DFT results

We ran r2SCAN on an ordered alloy with Mg substituting for 1 of 16 Si atoms in Si (silicon) (Fd3̄m) (neutral Si15Mg cell of symmetry F-43m, in shear on (111) along [11-2], other stresses relaxed) and found that its strain normal to the plane (at 1.4% shear strain) is 0.0 %, its strain normal to the plane (at 3.5% shear strain) is 0.0 %, its strain normal to the plane (at 7% shear strain) is -0.1 %, its strain normal to the plane (at 10.5% shear strain) is -0.1 %, its strain normal to the plane (at 14% shear strain) is -0.1 % and its strain normal to the plane (at 17.5% shear strain) is -0.1 %.